Simulation summary

Formula, System, Functional, Remark, Result
electron-attachment-induced cleavage of vapor-phase AgCl(PH3) into neutral Ag(PH3) and the atomic chlorine anion, -, B2GP-PLYP-D3(BJ)//ωB97X-D3(BJ), not checked against measurements, 0 K thermochemical threshold energy 0.79 eV
bare (100) face of TiN, "reaction Ru(tmm)(CO)3 → Ru(tmm)(CO)2* + CO* (Ru(tmm)(CO)3 = tricarbonyl(trimethylenemethane)ruthenium) at a full inhibitor layer of CF3COOH (bound by CF3COOH → C2O2F3* + ½ H2; 5.6 per nm²), less one molecule per cell,, 1.78 nm² periodic slab, gas held at 10 Pa", transition-state theory on rev-vdW-DF2//r2SCAN+rVV10, "not checked against measurements; from a constrained structure, not a true saddle; its electronic state is in doubt; the product can fall back, so it assumes a further step that takes 1 s; with estimated vibrations", "log10(r_net / s⁻¹) per site at 150 °C, competing reactions neglected -24.1; log10(r_net / s⁻¹) per site at 250 °C, competing reactions neglected -22.1; log10(r_net / s⁻¹) per site at 350 °C, competing reactions neglected -20.7"